hydroxylated monoclinic HfO2(-111), with 2.3 terminal OH and 2.3 bridging OH per nm², band of the bend of OH bonded to two Hf (mixed with the bend of CH bonded to two C and Ru; the 2nd highest in wavenumber of 4 such; one mode per cell) at the reacting site after the step O-H* + RuCp2 → O-Ru(C5H5)* + CpH, 1.3 nm² cell / DFT (PBEsol) (remark: such values missed their lab check in r2SCAN+rVV10; the product may have lower forms) / band position (harmonic approximation) 995 cm^-1
fluorinated alpha-Al2O3(0001), 15.3 F/nm², ligand transfer F* + AlCl(CH3)2 → CH3* + AlFCl(CH3), which hands CH3 to a top Al atom (originally bonded to 3 O and 3 F; already with 1 CH3 in place of as many F), 1.37 nm² surface cell / r2SCAN+rVV10 (remark: not checked against measurements; a surface atom is also pulled from its site; other bonds change too) / reaction energy with products still adsorbed, relative to the separated reactants 0.46 eV
(101) surface of α-cristobalite SiO2 with 4.9 Q³ silanols/nm², loss peak (mostly the umbrella of CH3 bonded to Si) in the infrared difference spectrum (after less before, reacting groups only, field normal to the surface, 20 cm-1 line width) of the step O-SiMe3* + AlCl3 → O-AlCl2* + SiMe3Cl (earlier: SiMe3(NMe2) binds at O-H and loses NMe2 as HNMe2), cell area 1.6 nm² / r2SCAN+rVV10 (remark: not checked against measurements; the product may have lower forms) / IR intensity loss per cell (equivalent single line of the same peak height) 7.7 km/mol
hexacoordinate site on the (100) face of ScF3, reaction Sc(NH3)2* + 3 F* → Sc vacancy + ScF3(NH3)2(g) at a top Sc atom (originally bonded to 6 F), 1.62 nm² surface cell / rev-vdW-DF2//r2SCAN+rVV10 (remark: not checked against measurements; a state may be metastable; includes a rearrangement of the surface; the vacancy's form may be peculiar to r2SCAN+rVV10) / E_des(etch product) 3.53 eV
cubic AsGa, Ga-site B adjacent to a missing Ga atom (BGa–VGa), charge -2, spin 1/2, about Cs symmetry, nucleus: Ga with 4 As at 2.45 to 2.49 Å, 5.76 Å from the atom with the most spin / HSE06 hybrid DFT (remark: the isotropic part lacks core polarization) / ⁶⁹Ga A-tensor eigenvalue of least magnitude 29.6 MHz / intermediate-magnitude principal value of the ⁶⁹Ga hyperfine tensor 30.1 MHz / gallium-69 hyperfine parameter along the principal axis of strongest coupling 47.3 MHz
inward H diffusion at Al-terminated θ-CuAl2(001), 9.6 at./nm² of adsorbed H (7 per simulation cell), weakest-bound atom migrating from the shallower (≤ 2.15 Å) to the deeper (2.15–5 Å) subsurface region, most stable site in each, others as surface spectators / rev-vdW-DF2 (remark: not checked against measurements; a lower minimum on the outer side makes the barrier from there higher; the saddle leads to a state with another adatom moved; not the effective barrier, as the route passes a lower minimum that would trap the atom) / saddle-point energy relative to the initial site, ZPE not included 0.55 eV
aqueous Hf(OH)3-OHf(OH)3 + HBr reaction (Hf–O cleavage, HfO2 cluster model), 3 additional explicit water molecules, 1 M preassociated etchant, incoming ligand binds to the metal first / PBE0-D3(BJ)/SMD//B3LYP-D4 (remark: this method missed its lab check; includes the metal's uptake of water; the metal may hold too few waters; forms with a further bridge, which can be much lower, were left out) / relative Gibbs energy of TS1 (Hf-Br formation, 25 °C, separated reactants taken as zero) -67.8 kJ mol⁻¹
bare WC(0001), ending in W, ordered monolayer of the amine C4H11N (R-NH2 → RNH2*, R = butyl), 4.55 molecules/nm², 1 per cell / optB88-vdW on rev-vdW-DF2 geometries (remark: not checked against measurements) / average reaction energy per adsorbate (uncoated surface and gas as reference, negative = favourable) -1.50 eV
bare Al(111), ordered monolayer of the phosphonic acid C6H6F9O3P (R-PO(OH)2 → RPO3H* + ½ H2, R = 1H,1H,2H,2H-perfluorohexyl), 2.9 molecules per nm², 1 per cell / rev-vdW-DF2 (remark: this kind of calculation missed its lab check) / height of the monolayer's topmost atom above that of the uncoated surface, excluding hydrogen atoms 9.6 Å
α-Ga2O3 (R-3c) containing 2.6×10²¹ cm⁻³ substitutional Nb on Ga sites (6.25% site fraction), neutral dopants in a periodic supercell, undoped r2SCAN lattice parameters, without SOC / LAK on r2SCAN geometries (remark: not checked against measurements) / electron–dopant scattering potential (rms matrix element × cell volume) for states 0.86 Å⁻¹ apart and 1.91 eV from the band edge 17 eV Å³
Si3H8(ads) → SiH3SiH2SiH2(ads) + H(ads) on TaSi2(10-12) (Si termination, Cl precoverage 9.2 nm⁻²), surface cell area 1.53 nm² / harmonic transition-state theory on RPBE//rev-vdW-DF2 (remark: the layer has a lower arrangement that the search missed; the surface itself rearranges; the layer rearranges into a higher form than its reference, and a lower one may exist; may include a further rebuilding of the surface; the layer is metastable; getting through the layer probably has a higher barrier) / decadic logarithm of the reactive sticking coefficient at 300 °C in the absence of blocking by the layer -26.0
surface step Si3H8* → SiH3SiH2* + SiH3* on Si-terminated C54-TiSi2(111) with a preadsorbed CH3 coverage of 10.3 nm⁻², surface cell area 1.36 nm² / optB88-vdW//rev-vdW-DF2 (remark: the same calculation in rev-vdW-DF2 missed its lab check on clean surfaces' barriers; the layer has a lower arrangement that the search missed; the surface itself rearranges; may include a further rebuilding of the surface; only an estimate, as no saddle converged) / transition-state energy relative to the gas-phase reactant 2.40 eV
amorphous gallium zinc oxide with an atomic Ga:Zn ratio of 1:5, O atom (bonded to 4 Zn; 3.44 Å from the defect) at interstitial H (charge -1; as H on metal; nearest metals Zn at 1.7 Å, Zn at 1.8 Å, Zn at 2.9 Å, Zn at 3.0 Å and Ga at 3.1 Å) / HSE06 on r2SCAN geometries (remark: such values missed their lab check; a learned potential made the glass; usually not the lowest form at this charge) / C_Q (e²qQ/h) of ¹⁷O 2.64 MHz
amorphous In-Ga-Zn oxide (In:Ga:Zn = 2:1:3), O atom (bonded to 2 In and 1 Zn; 3.51 Å from the defect) at an O vacancy (charge 0; the missing O was bonded to 3 In; nearest metals In at 1.9 Å, In at 2.0 Å, In at 2.6 Å, Ga at 2.7 Å and Ga at 3.2 Å) / r2SCAN meta-GGA (remark: such values missed their lab check; a learned potential made the glass) / C_Q (e²qQ/h) of ¹⁷O 5.19 MHz / quadrupolar asymmetry 0.78
copper diffusing along a symmetric Σ3 (112)[1-10] tilt boundary in FCC iridium / DFT (PBEsol) (remark: the same calculation in r2SCAN missed its lab check) / energy of the segregated solute minus that at its most stable site in bulk Ir -0.20 eV
amorphous indium gallium zinc oxide with an atomic ratio of In:Ga:Zn = 2:3:1, O atom (bonded to 2 In and 2 Ga; to 1 In and 2 Ga without the defect; 3.42 Å from the defect) at an O vacancy (charge +2; the missing O was bonded to 1 In and 2 Ga; nearest metals Ga at 2.0 Å, In at 2.0 Å, Ga at 3.0 Å, Ga at 3.1 Å and Ga at 3.5 Å) / r2SCAN meta-GGA (remark: not checked against measurements; a learned potential made the glass; without the cell's charged background, about 0.2 eV higher per unit of positive charge; with the core hole its sign may differ) / initial-state ΔBE(O 1s) vs. the O mean in the defect-free film 0.37 eV / O 1s binding energy shift in the initial-state approximation, relative to the same atom without the defect 0.04 eV